DFT results

Q: What does HSE06 ΔSCF on r2SCAN+rVV10 geometries give for a surface Hf atom (bonded to 6 O, and to Br of the adsorbate; 2.0 Å below the adsorbate-free surface's top heavy atom) beside reacted HBr (split into Br (on Hf) and H (on O)) on hydroxyl-covered monoclinic HfO<sub>2</sub>(-111) with OH densities of 2.3 nm⁻² (terminal) and 2.3 nm⁻² (bridging) (adsorbate coverage of 0.76 per nm²) (remark: its lab check passed, but had no case like this; its calibration, in a metal, may not carry over; other products may be lower; less sure for a transition metal in a compound)?
A: The hafnium 4f7/2 ionisation energy referred to the adsorbate-free surface's vacuum level after calibration against a single measured line is 21.47 eV.

Task: estimate the r2SCAN+rVV10 result for Lu/Ta co-substituted Pca2₁ HfO<sub>2</sub> (Lu on 3.12% of cation sites, Ta on 3.12% of cation sites) (cell relaxed to zero stress, single Hf<sub>30</sub>LuTaO<sub>64</sub> SQS, all units switched together through Pbcm, oxygen penetrating the cation planes) (remark: not checked against measurements).
Answer: ferroelectric switching barrier 165.8 meV per formula unit, ΔE between final and initial polarization states, E<sub>final</sub> − E<sub>initial</sub>, with dopants kept on their original sites 0.2 meV per formula unit and P<sub>sp</sub> (half the switching charge along c) 68.2 μC/cm²

Task: estimate the harmonic transition-state theory on r2SCAN+rVV10//rev-vdW-DF2 result for the reaction Mo((CH3)3CNH)N* → MoN* + (CH3)3CNH* on Mo/N-terminated β-Mo2N(001) (remark: the same calculation in rev-vdW-DF2 missed its lab check on barriers; no saddle, as the path falls straight to the products).
Answer: 200 °C forward rate constant, log10(k/s⁻¹) 1.9, 300 °C forward rate constant, log10(k/s⁻¹) 3.7, 400 °C forward rate constant, log10(k/s⁻¹) 4.9 and log10 of the reverse reaction rate per site in s⁻¹ at unit coverages and 300 °C 10.3

Q: What does r2SCAN+rVV10 give for a slab model of the orthorhombic Pca21 HfO<sub>2</sub> (001) surface (free-standing, 6 cation layers) (polar axis [001], (1×2) surface cell of 52 Å² with 2 × (OH⁻ adsorbed on the P+ surface, H⁺ on the P− surface) and 1 Mg_Hf + 1 V_O, dopants at the slab center) (remark: not checked against measurements; the doped film is only metastable; sensitive to the arrangement of H; its sign can depend on which middle layer the dopants took)?
A: The vacuum-level step change ΔΔE_vac (doped minus undoped, positive minus negative side of the polarisation) is -0.02 eV.